First-principles data

| Compound | Space group | System | Theory | Remark | Result | experimental value |
|---|---|---|---|---|---|---|
| ordered HfGe₀.₅Si₀.₅Te | P-4m2 | - | optB88-vdW | - | computed band gap 0.00 eV | - |
| MgCu5O6 | P3m1 | - | r2SCAN meta-GGA | - | N(E) within ~0.4 eV of EF 0.668 states/eV per atom; spin polarisation in the vicinity of the Fermi level -72.81 %; maximum site-projected spin moment 0.630 μ_B | - |
| BiAlO3 | Cm | - | DFT (PBEsol) | doubtful | mh* (harmonic average over directions) 1.014 mₑ | - |
| VWS₂Se₂ | P3m1 | - | PBE+D3(BJ) | - | density ρ 6.956 g/cm3; mean nearest-neighbour distance 2.418 Å; lattice parameter a 3.215 Å; lattice parameter c 12.19 Å; average nearest-neighbor distance at the 6-coordinate V site 2.410 Å | - |
| cubic barium metatitanate | Pm-3m | -3.6% uniaxial strain along [110], other dimensions held | DFT (PBEsol) | - | electron effective mass 0.55 mₑ | BaTiO3 (P4mm): electron mass 6.5 m_e (n-type) |
| Cd₂Bi | P6₃/mmc | at 3 GPa | DFT (PBE) | - | lattice parameter a 5.367 Å; lattice parameter c 6.139 Å; density ρ 9.409 g/cm3; mean nearest-neighbour distance 3.069 Å; minimum first-shell distance around Cd 3.069 Å; maximum distance from Cd to its first-shell neighbors 3.458 Å | - |
| SnPt₃S₂Se₆ | - | two-dimensional structure | DFT (PBEsol) | - | VBM depth below vacuum 5.49 eV | - |
| Ge₂Si₅C₅ | Cm | +1.12% shear strain between [010] and [100] | r²SCAN+D3(BJ) | - | computed band gap 0.00 eV | - |
| titanium orthosilicate | I-4 | - | optB88-vdW | doubtful: it relaxed to a cell whose proportions differ from the given one's by over 8% | Debye characteristic temperature from elastic data 266.6 K | - |
| Al5P2As3 | I-4m2 | +1% uniaxial strain along [100] | DFT (PBEsol) | - | mean atomic volume 22.0 Å3/atom | - |
| ordered Hf₀.₇₅Zr₀.₂₅Se₂ | - | two-dimensional structure, +6% uniaxial strain along a shortest lattice vector | r2SCAN meta-GGA | - | VBM depth below vacuum 5.95 eV | - |
| ordered Ge₀.₅Sn₀.₅Se₀.₅Te₀.₅ | P-6m2 | - | r²SCAN+rVV10 | - | lattice parameter a 3.887 Å; lattice parameter c 20.99 Å; density ρ 4.812 g/cm3; mean nearest-neighbour distance 2.726 Å | - |
| BaSrRu2O6 | P4/mmm | - | DFT-LDA | - | N(E) within ~0.2 eV of EF 0.671 states/eV per atom; spin polarisation in the vicinity of the Fermi level 10.65 %; maximum site-projected spin moment 1.007 μ_B | - |
| stannite-type copper cadmium tin selenide | - | - | r2SCAN meta-GGA | - | formation energy per atom -0.45 eV/atom | - |
| face-centered cubic nickel | - | - | DFT (PBEsol) | - | density ρ 9.402 g/cm3; mean nearest-neighbour distance 2.447 Å; lattice parameter a 3.461 Å; average nearest-neighbor distance at the 12-coordinate Ni site 2.447 Å | density 8.9 g/cm³ (fibre), a = 3.516 Å (X-ray diffraction) |
| B₂CO | P3m1 | - | LAK | - | computed direct band gap 2.939 eV | - |
| TaMo | Cmmm | +2.25% biaxial strain in the (100) plane | PBE+SOC | - | N(E) within ~0.2 eV of EF 0.757 states/eV per atom; average band velocity magnitude at EF 6.189 10⁵ m/s | - |
| LaMn4In8 | I4/mmm | - | PET-OMat-S (machine-learned potential) | - | frequency of the lowest Γ-point optical mode (negative values denote imaginary frequencies) 68.51 cm⁻¹ | - |
| WTeO₆ | P4mm | - | DFT (PBE) | - | G_VRH 112.4 GPa; isotropic Young's modulus in the Voigt–Reuss–Hill (VRH) scheme 278.6 GPa; C11 346.9 GPa; C12 199.0 GPa; C13 45.40 GPa | - |
| Zr4GeSb7 | Pm | - | DFT (PBEsol) | - | mean atomic volume 22.8 Å3/atom | - |
| L10 PdZn | - | - | DFT (PBEsol) | - | (ρλ)_ab 14.88 10⁻¹⁶ Ω m²; ρλ along the c-axis 7.220 10⁻¹⁶ Ω m² | - |
| Ga5AlN6 | P3m1 | - | r²SCAN0 | - | computed band gap 4.21 eV | - |
| alpha-quartz SiO2 | P3221 | -2% biaxial strain in the (0001) plane | DFT (PBE) | - | lattice parameter a 4.928 Å; lattice parameter c 5.539 Å; density ρ 2.569 g/cm3; mean nearest-neighbour distance 1.624 Å; minimum first-shell distance around Si 1.624 Å; maximum distance from Si to its first-shell neighbors 1.629 Å | unstrained SiO2 (α-quartz (low quartz), P3121): density 2.65 g/cm³; unstrained SiO2 (α-quartz, P3121): a = 4.91, c = 5.4 Å |
| β-YPS | - | - | HSE06 hybrid DFT | - | computed band gap 6.53 eV | - |